Calculated properties

Compound	Symmetry	System	Functional	Result
orthorhombic CuPd3Fe	Cmcm	(100) facet, 3.9 Å thick	r²SCAN	density of states within about 0.2 eV of the Fermi energy 0.567 states/eV per atom; largest local magnetic moment (spin contribution) 3.605 μ_B
Y3Sc7	C2/m	-	SG4	density of states within about 0.2 eV of the Fermi energy 1.926 states/eV per atom
molybdenum phosphide (MoP)	-	(110) thin film, ≈8 Å thick, P → As substitution at the outermost P sites	TM	density of states within about 0.2 eV of the Fermi energy 0.811 states/eV per atom
rhombohedral dysprosium oxyfluoride	-	(0001) facet, 6.3 Å thick	GGA-PBEsol	density of states within about 0.2 eV of the Fermi energy 2.651 states/eV per atom; spin polarization P close to the Fermi level -100 %; largest local magnetic moment (spin contribution) 4.827 μ_B